- amorphous SiBCN with 8% H (modelled as Si28B24N54C8H10), reaction Si-C + H2O → Si-OH + H-C of one molecule with one Si-C bond, at one 1.81 Å bond picked as typical, with the attacked Si bonded to 2 N and 2 C, and the leaving C to 2 B and 2 Si at angles of 81°, 104° and 132° to the bond, in the product: r²SCAN+rVV10 (remark: the glass is a bond-switching model; other bonds change too; the attacked bond doesn't fully break) distance between the attacked Si and the leaving C 2.02 angstrom, r(Si_attacked–O_molecule) 1.78 angstrom, separation of the migrating hydrogen from the molecule-derived oxygen 2.00 angstrom, C(leaving)–H(transferred) distance 1.10 angstrom
- amorphous Si<sub>42</sub>C<sub>10</sub>O<sub>64</sub> cell representing H-free SiOC with 9 at.% C, reaction Si-C + NH3 → Si-NH2 + H-C of one molecule with one Si-C bond, at one 1.89 Å bond picked as typical, with the attacked Si bonded to 2 O and 2 C, and the leaving C to 4 Si at angles of 84°, 103° and 112° to the bond, with the molecule beside it, before it reacts: r²SCAN+rVV10 (remark: the glass is a bond-switching model; other bonds change too) distance between the attacked Si and the leaving C 1.88 angstrom, r(Si_attacked–N_molecule) 3.62 angstrom, separation of the migrating hydrogen from the molecule-derived nitrogen 1.02 angstrom, C(leaving)–H(transferred) distance 4.82 angstrom
- hydrogenated amorphous silicon carbide (SiC:H) with 42% H (modelled as Si40C44H60), reaction Si-CH3 + H2O → Si-OH + CH4 of one molecule with one Si-CH3 bond, at one 1.89 Å bond picked for a low product, with the attacked Si bonded to 3 C and 1 Si, and the leaving C to 3 H and 1 Si at angles of 107°, 107° and 119° to the bond, with the molecule beside it, before it reacts: r²SCAN+rVV10 (remark: the glass is a bond-switching model) distance between the attacked Si and the leaving C 1.91 angstrom, r(Si_attacked–O_molecule) 2.29 angstrom, separation of the migrating hydrogen from the molecule-derived oxygen 0.98 angstrom, C(leaving)–H(transferred) distance 2.57 angstrom
- a-SiOCN containing 11 at.% H (Si<sub>40</sub>O<sub>40</sub>N<sub>18</sub>C<sub>10</sub>H<sub>14</sub> cell), reaction Si-C + NH3 → Si-NH2 + H-C of one molecule with one Si-C bond, at one 1.98 Å bond picked for a low transition state and for a low product, with the attacked Si bonded to 2 O, 1 N and 1 C, and the leaving C to 2 H and 2 Si at angles of 97°, 109° and 140° to the bond, in the product: r²SCAN+rVV10 (remark: the glass is a bond-switching model) distance between the attacked Si and the leaving C 3.47 angstrom, r(Si_attacked–N_molecule) 1.69 angstrom, separation of the migrating hydrogen from the molecule-derived nitrogen 2.61 angstrom, C(leaving)–H(transferred) distance 1.09 angstrom